Computed values

Task: estimate the r2SCAN result for CaB₂C₂ (I4/mcm, #140) (at 300 K).
Answer: ω at 50% κph accumulation 258 1/cm and ω at 90% κph accumulation 670 1/cm

Task: estimate the r2SCAN result for ordered TiGe₁.₅Si₀.₅ (Pmma, #51) (at 600 K).
Answer: ω at 50% κph accumulation 89 1/cm and ω at 90% κph accumulation 195 1/cm

Task: estimate the r²SCAN+rVV10 result for Sr₃Te₂Se (P-3m1, #164) (at 600 K).
Answer: ω at 50% κph accumulation 56 1/cm and ω at 90% κph accumulation 104 1/cm

Q: What does r2SCAN give for AlVO4 (C2/m) (at 300 K)?
A: The ω at 50% κph accumulation is 91 1/cm and the ω at 90% κph accumulation is 312 1/cm.

Task: estimate the r²SCAN+rVV10 result for YAgTe₂ (P3m1, #156) (at 300 K).
Answer: ω at 50% κph accumulation 20 1/cm and ω at 90% κph accumulation 79 1/cm

Task: estimate the r2SCAN result for Sr₃SbBO₃ (P6₃/mmc, #194) (at 300 K).
Answer: ω at 50% κph accumulation 56 1/cm and ω at 90% κph accumulation 143 1/cm

Q: What does r2SCAN give for BaPd(SeO3)2 (C2/c) (at 300 K)?
A: The ω at 50% κph accumulation is 40 1/cm and the ω at 90% κph accumulation is 264 1/cm.

Q: What does r2SCAN give for potassium electro-sodalite (K₄Al₃Si₃O₁₂) (at 600 K)?
A: The ω at 50% κph accumulation is 60 1/cm and the ω at 90% κph accumulation is 472 1/cm.